DFT results

- Y6In2O (Fm-3m): r2SCAN (remark: the magnetic order is undecided) magnetic moment per atom 0.39 μB/atom
- triclinic H$_{2}$BPO$_{5}$ (No. 1): r²SCAN+rVV10 magnetic moment per atom 0.00 μB/atom
- rhombohedral NaTeO$_{3}$ (No. 146): r²SCAN+rVV10 magnetic moment per atom 0.00 μB/atom
- monoclinic NaSn$_{6}$Ge$_{24}$MoTe$_{32}$ (No. 8): r²SCAN+rVV10 magnetic moment per atom 0.00 μB/atom
- triclinic Sn$_{11}$Co$_{7}$NiSb$_{2}$Te$_{11}$ (No. 2): r2SCAN magnetic moment per atom 0.00 μB/atom
- CsSn7Se8S6 (P-3): r²SCAN+rVV10 magnetic moment per atom 0.00 μB/atom
- Ruddlesden–Popper Ir$_{2}$Sr$_{3}$O$_{7}$ (No. 15): r2SCAN magnetic moment per atom 0.00 μB/atom
- cubic Na$_{3}$Al$_{2}$P$_{3}$O$_{12}$ (No. 230): r2SCAN magnetic moment per atom 0.00 μB/atom
- RbScF4 (Cmc21): r2SCAN magnetic moment per atom 0.00 μB/atom
- Sc35GeN32 (P4mm): r2SCAN magnetic moment per atom 0.00 μB/atom
- tetragonal TlNi$_{17}$Nb$_{3}$Ta$_{2}$Sb$_{2}$ (No. 123): r2SCAN magnetic moment per atom 0.00 μB/atom
- monoclinic GaFeCa$_{2}$O$_{6}$ (No. 14): r²SCAN+U (remark: the magnetic order is undecided) magnetic moment per atom 0.00 μB/atom
- monoclinic Al$_{6}$Ga$_{11}$ZnNi$_{18}$ (No. 6): r2SCAN magnetic moment per atom 0.00 μB/atom
- tetragonal Sn$_{3}$Ti (No. 136): PBEsol magnetic moment per atom 0.00 μB/atom
- monoclinic WTiTe$_{4}$ (No. 11): r²SCAN+rVV10 magnetic moment per atom 0.00 μB/atom
- orthorhombic MoZn$_{3}$N$_{4}$ (No. 31): r²SCAN+rVV10 magnetic moment per atom 0.00 μB/atom